Simulation summary

| formula | space group | system | theory | remark | result |
|---|---|---|---|---|---|
| KEuHfWO₆ | F4̄3m | at 6 GPa | GGA-PBEsol | doubtful | density of electronic states g(E) within roughly 0.2 eV on either side of the Fermi level 0.287 states/eV per atom; spin polarization near EF 29.76 % |
| Ni20Sn3C6 | Fm-3m | - | GGA-PBE | - | net magnetization 0.00 Bohr magnetons per atom |
| RhCoPt₂ | C2/m | -2% uniaxial strain along [001] | GGA-PBE | - | density of electronic states g(E) within roughly 0.2 eV on either side of the Fermi level 1.372 states/eV per atom; mean carrier speed at the Fermi energy 3.079 10⁵ m/s; spin polarization near EF -16.39 %; maximum spin magnetic moment on a single atom 1.980 μ_B |
| MgCdCu₄Si₂Se₈ | Pm | +1% biaxial strain in the (001) plane | GGA-PBE | - | hole effective mass (harmonic mean over directions) 0.340 m_0 |
| Si₅C₃ | Pm | - | PET-MAD-S 1.6 (machine-learned potential) | - | average volume per atom 12.6 A^3/atom |
| Bi₃Sb₂Te₅ | R3̄m | - | PET-OMAD-S (machine-learned potential) | - | elastic stiffness constant C44 26.35 GPa; VRH Poisson's ratio 0.379; isotropic aggregate VP 2.795 km/s; speed of sound (shear waves, polycrystal) 1.234 km/s; elastic-constant Debye temperature TD 131.9 K |
| RbBaMnO₃ | Cmce | - | r²SCAN | - | net magnetization 0.67 Bohr magnetons per atom |
| ordered GaSe₀.₇₅S₀.₂₅ | P3m1 | -3.6% biaxial strain in the (0001) plane | SevenNet-l3i5+D3(BJ) (machine-learned potential) | - | average volume per atom 22.6 A^3/atom |